Calculated properties

Task: estimate the r2SCAN result for MnFe2CuN in P4/mmm.
Answer: Im ε_inter at ħω = 0.5 eV 40, Im ε_inter at ħω = 0.75 eV 23, Im ε_inter at ħω = 1 eV 22, Im ε_inter at ħω = 1.25 eV 20, Im ε_inter at ħω = 1.5 eV 17 and Im ε_inter at ħω = 2 eV 18

Q: What does r2SCAN give for ScNi2Ir in P4/mmm?
A: The Im ε_inter at ħω = 3 eV is 21 and the Im ε_inter at ħω = 5 eV is 8.5.

Q: What does r2SCAN give for NiIr3B3 in R-3?
A: The Im ε_inter at ħω = 0.5 eV is 80, the Im ε_inter at ħω = 0.75 eV is 70, the Im ε_inter at ħω = 1 eV is 53, the Im ε_inter at ħω = 1.25 eV is 34, the Im ε_inter at ħω = 1.5 eV is 26 and the Im ε_inter at ħω = 2 eV is 20.

Q: What does r2SCAN give for ZrAl2B6 in P6/mmm?
A: The Im ε_inter at ħω = 3 eV is 11 and the Im ε_inter at ħω = 5 eV is 12.

Q: What does r2SCAN give for NbPd2Cu in I4/mmm?
A: The Im ε_inter at ħω = 3 eV is 23 and the Im ε_inter at ħω = 5 eV is 8.0.

Q: What does r²SCAN+rVV10 give for CoPtS4 in C2/m?
A: The Im ε_inter at ħω = 3 eV is 16 and the Im ε_inter at ħω = 5 eV is 6.3.

Q: What does r2SCAN give for YZn11 in I41/amd?
A: The Im ε_inter at ħω = 0.5 eV is 70, the Im ε_inter at ħω = 0.75 eV is 56, the Im ε_inter at ħω = 1 eV is 42, the Im ε_inter at ħω = 1.25 eV is 36, the Im ε_inter at ħω = 1.5 eV is 41 and the Im ε_inter at ħω = 2 eV is 46.

Task: estimate the r²SCAN+rVV10 result for C10H8Br4Cu2S8 in P21/c.
Answer: Im ε_inter at ħω = 3 eV 2.6 and Im ε_inter at ħω = 5 eV 2.3

Q: What does r2SCAN give for TiNbMn in Imma?
A: The Im ε_inter at ħω = 0.5 eV is 50, the Im ε_inter at ħω = 0.75 eV is 52, the Im ε_inter at ħω = 1 eV is 42, the Im ε_inter at ħω = 1.25 eV is 41, the Im ε_inter at ħω = 1.5 eV is 40 and the Im ε_inter at ħω = 2 eV is 32.

Task: estimate the r2SCAN result for Y5Pd4Pt in P4/mmm.
Answer: Im ε_inter at ħω = 3 eV 5.2 and Im ε_inter at ħω = 5 eV 12

Task: estimate the r2SCAN result for HfMoN in P4/nmm.
Answer: Im ε_inter at ħω = 3 eV 17 and Im ε_inter at ħω = 5 eV 12

Q: What does r2SCAN give for Y6C2NSe3 in C2/m?
A: The Im ε_inter at ħω = 3 eV is 4.4 and the Im ε_inter at ħω = 5 eV is 7.2.

Task: estimate the r2SCAN result for Hf2RuIn in P4/mmm.
Answer: Im ε_inter at ħω = 3 eV 17 and Im ε_inter at ħω = 5 eV 18

Task: estimate the r2SCAN result for Sr2Pd6InGe in C2/m.
Answer: Im ε_inter at ħω = 3 eV 10 and Im ε_inter at ħω = 5 eV 3.7

Q: What does r2SCAN give for TaMoC in P3m1?
A: The Im ε_inter at ħω = 0.5 eV is 6.8, the Im ε_inter at ħω = 0.75 eV is 15, the Im ε_inter at ħω = 1 eV is 24, the Im ε_inter at ħω = 1.25 eV is 29, the Im ε_inter at ħω = 1.5 eV is 39 and the Im ε_inter at ħω = 2 eV is 22.

Q: What does r2SCAN give for Mo3P2 in Pnma?
A: The Im ε_inter at ħω = 3 eV is 22 and the Im ε_inter at ħω = 5 eV is 12.

Q: What does r2SCAN give for Sr3Zn2Ga in P4/mmm?
A: The Im ε_inter at ħω = 3 eV is 3.9 and the Im ε_inter at ħω = 5 eV is 4.7.

Task: estimate the r2SCAN result for ScGaAl in Pnma.
Answer: Im ε_inter at ħω = 3 eV 19 and Im ε_inter at ħω = 5 eV 12

Task: estimate the r2SCAN result for Ni2ZnGa in P4/mmm.
Answer: Im ε_inter at ħω = 0.5 eV 26, Im ε_inter at ħω = 0.75 eV 8.1, Im ε_inter at ħω = 1 eV 7.2, Im ε_inter at ħω = 1.25 eV 8.8, Im ε_inter at ħω = 1.5 eV 11 and Im ε_inter at ħω = 2 eV 9.6

Task: estimate the r2SCAN result for NbPtAl in P63/mmc.
Answer: Im ε_inter at ħω = 0.5 eV 70, Im ε_inter at ħω = 0.75 eV 44, Im ε_inter at ħω = 1 eV 47, Im ε_inter at ħω = 1.25 eV 36, Im ε_inter at ħω = 1.5 eV 29 and Im ε_inter at ħω = 2 eV 24

Task: estimate the r²SCAN+rVV10 result for La6SbP2Se3 in C2/m.
Answer: Im ε_inter at ħω = 0.5 eV 23, Im ε_inter at ħω = 0.75 eV 5.5, Im ε_inter at ħω = 1 eV 2.1, Im ε_inter at ħω = 1.25 eV 1.1, Im ε_inter at ħω = 1.5 eV 0.66 and Im ε_inter at ħω = 2 eV 2.3

Task: estimate the r2SCAN result for Pd3Au4Bi in Immm.
Answer: Im ε_inter at ħω = 0.5 eV 68, Im ε_inter at ħω = 0.75 eV 55, Im ε_inter at ħω = 1 eV 34, Im ε_inter at ħω = 1.25 eV 27, Im ε_inter at ħω = 1.5 eV 23 and Im ε_inter at ħω = 2 eV 15

Q: What does r2SCAN give for TiCu4Zn in Pmmm?
A: The Im ε_inter at ħω = 0.5 eV is 73, the Im ε_inter at ħω = 0.75 eV is 49, the Im ε_inter at ħω = 1 eV is 40, the Im ε_inter at ħω = 1.25 eV is 39, the Im ε_inter at ħω = 1.5 eV is 29 and the Im ε_inter at ħω = 2 eV is 17.

Task: estimate the r2SCAN result for ZrSiAs2 in Pm.
Answer: Im ε_inter at ħω = 0.5 eV 21, Im ε_inter at ħω = 0.75 eV 19, Im ε_inter at ħω = 1 eV 18, Im ε_inter at ħω = 1.25 eV 19, Im ε_inter at ħω = 1.5 eV 18 and Im ε_inter at ħω = 2 eV 17